Calculations on substitutional Ge on one Si site 0.4 Å below the Si-terminated NbSi2(10-12) surface with rev-vdW-DF2 yield a height of Ge above the clean surface's top atoms of -0.22 Å, a displacement of Ge from the lattice site of 0.17 Å, a distance from Ge to the nearest Si of 2.55 Å, a distance from Ge to the nearest Nb of 2.74 Å, a Bader charge of Ge of -0.35 e and a largest displacement of a host atom of 0.02 Å.
With r²SCAN, we obtain for an H atom (neighbours Zn at 1.76 Å (which has 3 O), In at 1.82 Å (4 O); nearest O at 2.58 and 2.67 Å) at an O vacancy holding one H (charge +1; as H on metal; the missing O was bonded to 3 In and 1 Zn; nearest metals In at 1.8 Å, In at 2.5 Å, In at 2.8 Å, In at 2.9 Å and Zn at 3.0 Å) in low-density amorphous structure of InGaZnO4 at 5.53 grams per cubic centimetre (remark: such values missed their lab check, which had only other elements; a learned potential made the glass) a quadrupole coupling C_Q of ²H of 0.065 MHz and a field-gradient asymmetry η of 0.26.
Calculations on a substitutional B impurity at the Si site in low quartz (silica) with r²SCAN with HSE06 band edges + a polaron self-interaction correction (remark: such peaks were too low in GaN; this method missed its lab check on levels) yield an emission peak if radiative (electron capture at charge 0) of 3.37 eV.
With LDA on r²SCAN+rVV10 geometries, we obtain for a free-standing (111) film of 5 cation layers cut from non-polar orthorhombic (Pbcn) HfO2 (indexed on a 4.9 × 5.7 × 5.2 Å cell, with 1 HF taken up on each face per 48 Å² cell) (remark: not checked against measurements) a surface energy (mean of both faces, relative to the crystal and free HF at 0 K) of 0.66 J/m², an energy relative to the bulk monoclinic (P21/c) phase and free HF at 0 K of 381.7 meV per cation, an energy of the crystal that it was cut from relative to the bulk monoclinic (P21/c) phase of 184.9 meV per cation and an energy change from the bare film (per HF taken up, negative if favorable) of -2.752 eV.
Calculations on Cl substituting for Ru at the Σ9 (221)[1-10] symmetric tilt grain boundary in CsCl-type RuAl (1.25 solute atoms per nm²) with GGA-PBEsol (remark: not checked against measurements) yield a segregation energy from the same sort of site in bulk RuAl (negative if bound) (most stable site) of -1.67 eV.
Calculations on a defect pair of a Zn substitutional and a Fe interstitial in Si (silicon) (charge -1, spin 3/2, about C3v symmetry, nucleus: Si with 4 Si at 2.34 to 2.37 Å, 4.44 Å from the atom with the most spin, mean of 6 alike) with r²SCAN on HSE06 geometries yield a net spin on the atom (in its Voronoi cell) of 0.009 electrons.
With r²SCAN with semicore states, we obtain for an O atom (bonded to 2 In and 1 Ga at 1.83 to 2.16 Å) (the higher in coupling of 2 such) in a-In-Ga-O (cation ratio In:Ga = 3:1) (defect-free, melt-quenched sample 4) (remark: such values missed their lab check; a learned potential made the glass) a quadrupole coupling C_Q of ¹⁷O of 5.62 MHz.
Calculations on a Cl atom (bonded to Ga) of gaseous gallium monochloride (GaCl) (free gas-phase molecule) with RPBE ΔSCF on r²SCAN+rVV10 geometries (remark: its lab check passed, but lacked some of these elements) yield a core-level Cl 2p3/2 binding energy (from the vacuum level, calibrated to one measured line) of 204.90 eV and a core-level Cl 2p3/2 binding-energy shift (relative to Cl bonded to H in gaseous HCl) of -2.49 eV.
Calculations on an adlayer of atomic H on Mo/Si-terminated tetragonal MoSi2(110) (1.25 nm² cell) with rev-vdW-DF2 (remark: not checked against measurements; the surface itself rearranges) yield a mean formation energy per adsorbate (16.8 per nm², against H2(g)) of -0.16 eV.
With r²SCAN, we obtain for a substitutional Sb impurity at the Al site in alpha-alumina (net charge -2, off-centre Sb in the optimised geometry) an on-site force constant of Sb (softest direction) of 16.7 eV/Å², an on-site force constant of Sb (intermediate direction) of 28.0 eV/Å² and an on-site force constant of Sb (stiffest direction) of 28.0 eV/Å².
With a collision-limit estimate on CCSD(T)//PBE0-D3(BJ) with Lindemann falloff, we obtain for the gas-phase reaction ZrF4 → ZrF3 + F (remark: not checked against measurements) a log10 of an upper bound on the rate constant in s⁻¹ (300 °C, in 100 Pa of N2) of -41.8.
With rev-vdW-DF2, we obtain for Rh5 cluster adsorbed on monolayer MoS2 (prior to any reaction with the substrate) (remark: the same calculation in r2SCAN+rVV10 missed its lab check) an energy of the heaped or upright form less the flat-lying form of -0.17 eV.
Calculations on the reaction Al(CH3)3* → Al(CH3)2* + CH3* on Ru(0001) precovered with 5.9 CH3 per nm² (1.02 nm² cell) with RPBE//rev-vdW-DF2 (remark: the layer rearranges into a higher form than its reference, and a lower one may exist; the reactant is unbound in this method, so this means little) yield an activation barrier from the adsorbed reactant of 0.35 eV.
With GGA-PBEsol, we obtain for perovskite-phase BaTiO3 with Zr occupying 1 of the Ti sites in 8 formula units (fully optimized at 0 GPa) (remark: not checked against measurements) an energy relative to 0.875 perovskite BaTiO3 + 0.125 perovskite BaZrO3 of 7.2 meV per formula unit.
Calculations on self-trapped holes (a peroxide at charge +2) in amorphous In-Ga-Zn oxide (In:Ga:Zn = 1:3:6) (on atoms within a few Å of an O site at the top of the valence band, originally bonded to Zn at 1.93 Å, Zn at 2.02 Å, Zn at 2.03 Å, Zn at 2.13 Å, Fermi level at the conduction band minimum, against the perfect film) with HSE06 (relaxed in HSE06) (remark: a learned potential made the glass; not checked against measurements, and a related check on crystals missed; one site in one model; includes a lasting rearrangement of the glass; a lower form of another sort isn't counted) yield a formation energy (charge +1) of 2.13 eV.
Calculations on a surface Mo atom (bonded to O and 10 Mo, and to 2 C of the adsorbate; 0.9 Å below the adsorbate-free surface's top heavy atom) beside intact adsorbed RuCpEt(CO)2 on p(2×1)-O/Mo(110) (0.5 ML, threefold hollow) (adsorbate coverage of 0.89 per nm²) with r²SCAN on r²SCAN+rVV10 geometries yield a Bader charge of Mo (ground state) of 0.78 e and a Bader charge of Mo (with the core hole, counting its charge) of 0.31 e.